Cu (copper) (Fm-3m), ordered In-for-Cu substitution (1 per 16 Cu sites), neutral Im-3m Cu₁₅In cell | RPBE | mean lattice constant a (of the host's cell): 3.737 Å
W (Im-3m), ordered alloy with Pd on 1 of 16 W sites, neutral W15Pd cell of symmetry Pm-3m | DFT (PBEsol) | mean lattice constant a (of the host's cell): 3.151 Å
InP (indium(III) phosphide) (F-43m), ordered Bi-for-P substitution (1 per 8 P sites), charge-neutral In₈P₇Bi cell with F-43m symmetry | r2SCAN meta-GGA | mean lattice constant a (of the host's cell): 6.011 Å
Ru (P63/mmc), ordered alloy with Pt on 1 of 16 Ru sites, neutral Ru15Pt cell of symmetry P-6m2 | r2SCAN meta-GGA | mean lattice constant a (of the host's cell): 2.709 Å | mean lattice constant c (of the host's cell): 4.276 Å
Mo (Im-3m), ordered alloy with Ir on 1 of 16 Mo sites, neutral Mo15Ir cell of symmetry Pm-3m | DFT (PBEsol) | mean lattice constant a (of the host's cell): 3.126 Å